Simulation summary

According to ωB97X-D3(BJ), gaseous Sc(SH)2 (name: bis(sulfanyl)scandium) has a centre-to-ligand Sc–S distance of 2.393 Å and a S–Sc–S angle of 146 degrees.

At the r2SCAN level, Al-site Si at the symmetric tilt grain boundary with (101) boundary plane and [010] tilt axis in θ-CuAl2 (substituting on the most open Al site, one solute atom per 0.92 nm²) (remark: not checked against measurements; a lower structure of the clean boundary exists) shows an E_seg relative to a substitutional site in bulk CuAl2 (negative if bound) of 0.22 eV.